Simulation summary

Compound  Space group  System  Method  Remark  Result
monoclinic ordered CaS0.8Se0.2 (110)  C2/m  film thickness 7.6 Å  HSE12s  -  electron affinity 2.26 eV
BaP3  P21/c  -  B3LYP  -  computed widest gap near the Fermi level 2.553 eV; computed gap between filled and empty levels 2.553 eV
orthorhombic Nb5CoRu5Pt  Imm2  -  r2SCAN  doubtful: the cell and its end members may not have kept one structure  energy of mixing from Nb5Ru6Pt and Nb5Co6Pt in the Immm structure -5.171 meV/atom
tetragonal Cs2LiAgBr3Cl  P4mm  -  r2SCAN  doubtful: the cell and its end members may not have kept one structure  energy of mixing from Cs2LiAgBr4 and Cs2LiAgCl4 in the P4mm structure 2.357 meV/atom
Hf2WIrO8  Cmmm  neutral W-on-Hf antisite, 24-atom cell  r2SCAN  doubtful  net spin moment of the cell 2 μB; largest spin moment on one atom 0.911 μB
trigonal ordered In0.5Ga0.5GeTe3  P312  -  LDA  -  volume 28.8 Å³/atom
SrSiAs2  -  (110)-cut slab, ~10 Å thick, indexed on the ordered crystal's axes, outermost As replaced by Sb  HSE06  -  ionization energy 4.79 eV
tetragonal Ti2MoAu (110)  P4/mmm  film thickness 6.8 Å  mBEEF  -  density of states within about 0.2 eV of the Fermi level 0.856 states/eV per atom
monoclinic K2RuF2Cl4  C2/m  neutral Ru interstitial, 36-atom simulation cell  PBEsol  doubtful: the moment doesn't fit the electron count, so bands are partly filled on this k-mesh  net spin moment of the cell 7.333 μB; largest spin moment on one atom 1.092 μB
orthorhombic antimony thiophosphate (SbPS4)  C222_1  (110) slab, film thickness 5.4 Å  SCAN  -  ionization energy 6.19 eV
rhombohedral KLuO2  R-3m  neutral Lu-on-K antisite, 28-atom simulation cell  PBEsol  -  computed widest gap near the Fermi level 3.046 eV; computed gap between filled and empty levels 0.000 eV
Ni3Al  P63/mmc  neutral Ni vacancy, 24-atom cell, Ni-rich  LDA  doubtful: it includes the strain energy of another functional's geometry  defect formation energy 1.88 eV
monoclinic Ag4ZnIn2  C2/m  -  PBEsol  -  elastic Debye temperature 218.6 K
antiperovskite Co3PdN  -  In substituting for Pd, 1/8 substitution  r2SCAN  -  substitution energy 0.27 eV
TiNb2N3  P-6m2  neutral Nb vacancy (site 3 of 3), 48-atom cell  r2SCAN+rVV10  -  density of states within about 0.4 eV of the Fermi level 0.354 states/eV per atom
A15 Zr3Au  Pm-3n  Pd substituting for Au, 1/8 substitution  r2SCAN  -  lattice constant a 5.505 Å; mean distance from the doped site to its 12 nearest neighbours 3.065 Å; change in volume per atom -0.171 %
tetragonal MgCr5Se8  I-4m2  vanadium substituting for Cr (4-fold site), 1/10 substitution  SOGGA  doubtful: the average over energy may be far from the value at the Fermi level itself, and can even change the other way  density of states within about 0.4 eV of the Fermi level 0.319 states/eV per atom; spin polarisation near the Fermi level 93.50 %
MgZrNi  P-62m  -  AM05  -  density of states within about 0.4 eV of the Fermi level 0.894 states/eV per atom
rhombohedral Mg2TiIn3S8  R-3m  Ca substituting for Mg, 1/4 substitution  PBEsol  -  substitution energy -0.83 eV
Ca2PtO4  Pbam  (100) surface, 8.6 Å film  MACE-MPA-0+D3(BJ) (machine-learned potential)  -  surface energy 2.03 J/m2
ordered AlP0.6As0.4  -  (010)-cut slab, around 8 Å thick, {110} surface in the parent cubic setting  PBEsol  -  ionization energy 5.62 eV
cubic TiRhCu4  F-43m  Nb substituting for Ti, 1/4 substitution  AM05  doubtful: it includes the strain energy of another functional's geometry  substitution energy 0.23 eV
hexagonal Sr3CoC3P3  P6_3/m  -  r2SCAN  -  volume 22.9 Å³/atom
tetragonal Hf2Ge  I4/mcm  Bi substituting for Hf, 1/16 substitution  MS0  -  density of states within about 0.4 eV of the Fermi level 0.438 states/eV per atom
trigonal Co2AlSi2  P-3m1  Sb substituting for Si, 1/18 substitution  HSE06  -  density of states within about 0.4 eV of the Fermi level 0.221 states/eV per atom
tetragonal Ru2AuAl3 (110)  P4/mmm  film thickness 8.7 Å  r2SCAN  -  mean distance to the nearest neighbour 2.544 Å; distance between the film's outermost nuclei 6.828 Å; shortest distance between two atoms 2.436 Å
rhombohedral MgYLuNi9  R3m  -  PBEsol  -  Poisson's ratio (Hill average) 0.304; longitudinal speed of sound in a polycrystal 5.407 km/s; transverse speed of sound in a polycrystal 2.868 km/s; elastic Debye temperature 404.1 K
orthorhombic ScZr2Bi  Cmcm  -  r2SCAN  -  energy of formation -0.47 eV/atom
orthorhombic MgCd2S3  Cmc2_1  -  rVV10  doubtful: it includes the strain energy of another functional's geometry  energy of formation -1.00 eV/atom
Cs3ClBr2  P-3m1  (10-10) surface, 17.4 Å film  r2SCAN  -  ionization energy 4.92 eV
orthorhombic Y3InS  Cmcm  -  PBEsol  without LO-TO splitting  top optical phonon 349 cm-1
rhombohedral Ba2LaTaO6  R-3  K substituting for La, 1/4 substitution  HISS  -  computed widest gap near the Fermi level 4.978 eV; computed gap between filled and empty levels 0.000 eV; net spin moment of the cell 2 μB; largest spin moment on one atom 0.201 μB